Computed values

- pre-reaction complex of the gas-phase ligand exchange MoO(CH3)Cl3 + Al(CH3)3 → MoO(CH3)2Cl2 + Al(CH3)2Cl, spin-zero state: ωB97X-D3(BJ) Al-Cl distance (bond that the reaction forms) 2.54 Å, Al-Cl Mayer bond order (bond that the reaction forms) 0.27